compound	symmetry	system	method	remark	²⁹Si isotropic hyperfine coupling constant [MHz]	b(²⁹Si) (A∥ = a + 2b) [MHz]
β-trisilicon tetranitride	-	pair made of an Al dopant on a Si site and a Hf dopant on a Si site (AlSi–HfSi), charge 0, spin 1/2, about Cs symmetry, nucleus: Si with 4 N at 1.69 to 1.77 Å, 3.39 Å from the atom with the most spin, mean of 2 alike	r2SCAN on HSE06 geometries	the isotropic part lacks core polarization	5.43	-0.48
zircon-type hafnium(IV) silicate	-	Cu dopant on a Hf site (CuHf), charge +1, spin 2, about C1 symmetry, nucleus: Si with 4 O at 1.60 to 1.71 Å, 4.11 Å from the atom with the most spin	DD-PBE0 on HSE06 geometries	a lower, rearranged state exists; the isotropic part lacks core polarization	7.37	-0.36
4H-carborundum	-	Be dopant on a Si site (BeSi), 4H polytype, charge 0, spin 1, on the hexagonal site of Si, about Cs symmetry, nucleus: Si with 4 C at 1.87 to 1.90 Å, 1.87 Å from the atom with the most spin, mean of 2 alike, the lower in isotropic coupling's size of 2 such	DD-PBE0 on HSE06 geometries	the isotropic part lacks core polarization	8.70	-0.86
diamond cubic elemental silicon	No. 227	pair made of a substitutional In atom and a Co interstitial defect (In_Si–Co_i), charge 0, spin 1, about C3v symmetry, nucleus: Si with 4 Si at 2.34 to 2.37 Å, 4.53 Å from the atom with the most spin, mean of 6 alike	DD-PBE0 on HSE06 geometries	the isotropic part lacks core polarization	-5.04	-0.72
m-zirconium oxide	-	pair made of an Al dopant on a Zr site and a Si dopant on a Zr site (AlZr–SiZr), charge 0, spin 1/2, about C1 symmetry, nucleus: Si with 4 O at 1.64 to 1.66 Å, part of the defect, 2.89 Å from the atom with the most spin	DD-PBE0 on HSE06 geometries	a lower, rearranged state exists; the isotropic part lacks core polarization	18.1	-0.63
theta-aluminium oxide	-	pair made of a Si dopant on an Al site and a Si dopant on an Al site (SiAl–SiAl), charge -1, spin 1/2, on the Al site with 4 O at a mean 1.77 Å and the Al site with 6 O at a mean 1.93 Å, about Cs symmetry, nucleus: Si with 3 O at 1.67 to 1.70 Å and 1 Si at 2.23 Å, part of the defect and with the most spin	DD-PBE0 on HSE06 geometries	this charge is never the stable one; the isotropic part lacks core polarization	-80.3	-18.6
zinc blende GeSi	-	Fe dopant on a Si site (FeSi), an ordered alloy, charge -2, spin 2, about Td symmetry, nucleus: Si with 4 Ge at 2.38 to 2.40 Å, 3.94 Å from the atom with the most spin, mean of 12 alike	PBEsol on HSE06 geometries	a mean over unlike nuclei or directions; rough, as it's sensitive to the k-mesh; the isotropic part lacks core polarization	-2.51	-0.69
alpha-quartz GeO2	P3121	Hf on Ge's site next to Si on Ge's site, charge +1, spin 1/2, about C1 symmetry, nucleus: Si with 4 O at 1.59 to 1.69 Å, part of the defect, 1.69 Å from the atom with the most spin	DD-PBE0 on HSE06 geometries	HSE06, which gave the structure, may spread the hole too far; the isotropic part lacks core polarization	31.3	0.99